DFT results

At the r2SCAN meta-GGA level, an O atom (bonded to 1 Ga and 2 Zn; 2.66 Å from the defect) at interstitial H (charge -1; as H on metal; nearest metals Zn at 1.6 Å, Zn at 1.7 Å, In at 3.2 Å, In at 3.4 Å and Zn at 3.4 Å) in amorphous InGaZnO4 of low density (5.53 g/cm³) (remark: not checked against measurements; a learned potential made the glass; usually not the lowest form at this charge; without the cell's charged background, about 0.2 eV higher per unit of positive charge; with the core hole its sign may differ) shows an initial-state O 1s core-level binding energy shift relative to the O average in the defect-free film of -0.59 eV and a change in the atom's initial-state O 1s binding energy on introducing the defect of -0.23 eV.